Calculated properties

According to TM, CdAl4Sb2As2Se (Pm) has a direction-averaged hole mass mh (harmonic mean) of 0.258 m0, a median optical transition energy E_med of 4.074 eV and an enthalpy of mixing ΔH_mix from the R3m end members CdAl4As4Se and CdAl4Sb4Se of 21.87 meV/atom.